Computed values

Crystal; System; Theory; Remark; Result
a-Sc0.8Ta0.2O1.7/GaN; -; r2SCAN with hybrid band edges; "a learned potential made the glass; this method failed a lab check: barrier for electrons"; electron barrier 1.664 eV
largely disordered Hf3Ru/a-Al2O3, with 2 O/nm² at the interface; -; r2SCAN with HSE06 band edges; "a learned potential made the glass; doubtful"; hole barrier 4.664 eV
TiNi2Ga/GaN(0001) Schottky contact; -; r2SCAN meta-GGA; -; interface energy 2.03 J/m²
GdSi/Si(110) Schottky contact, with segregated Se; -; r2SCAN meta-GGA; -; interface energy 0.48 J/m²
Se-doped WSi2(110)/Si(001) interface (Se on Si site); areal density 0.56 × 10¹⁴ cm⁻²; r2SCAN meta-GGA; "an idealized interface; this method failed its lab check"; shift of the electron barrier (doped less clean) -0.04 eV
Cmcm Sr3Sn2O7(100) on Ibam SiS2(010); -; r2SCAN+rVV10; -; "work of separation 0.27 J/m²; shortest distance across 3.28 Å; interface dipole 0.08 eV"
Cd in place of Al or Ga at the interface of Al0.5Ga0.5As on GaAs(001); 1.56×10¹⁴ per cm²; r2SCAN meta-GGA; -; "energy relative to the main interface site (in place of Ga, in the interior of GaAs) -0.01 eV; energy relative to the main interface site (in place of Ga, in the eighth atomic layer of GaAs) -0.01 eV; energy relative to the main interface site (in place of Ga, in the fourth atomic layer of GaAs) 0.00 eV; energy relative to the main interface site (in place of Ga, in the second atomic layer of GaAs) 0.00 eV; energy relative to the main interface site (in place of Al, in the first atomic layer of Al0.5Ga0.5As) 0.02 eV; energy relative to the main interface site (in place of Ga, in the first atomic layer of Al0.5Ga0.5As) 0.00 eV"
Ti_Ni at the NiSi(010)/Si(001) interface; areal density 1.69 × 10¹⁴ cm⁻²; HSE06 hybrid DFT; "another sort of site lies lower; an idealized interface; the same calculation in r2SCAN failed its lab check"; "energy relative to the main interface site (in place of Ni, in the second atomic layer of NiSi) 0.00 eV; energy relative to the main interface site (in place of Si, in the third atomic layer of NiSi) 0.02 eV; energy relative to the main interface site (in place of Ni, in the interior of NiSi) 1.09 eV"
Pb3Mo/a-HfO2; -; r2SCAN with HSE06 band edges; "a learned potential made the glass; doubtful"; hole barrier 3.739 eV
Fm-3m Ir(110) on C2/m Sc2Si2O7(110); -; r2SCAN+rVV10; -; "shortest distance across 2.11 Å; interface dipole 0.55 eV"
WC-type MoP(10-10)/tetragonal FeF2(001); -; r2SCAN+rVV10; -; "shortest distance across 2.33 Å; interface dipole 1.63 eV"
VSi2/ZnTe(110) Schottky contact; -; r2SCAN meta-GGA; -; interface energy 1.72 J/m²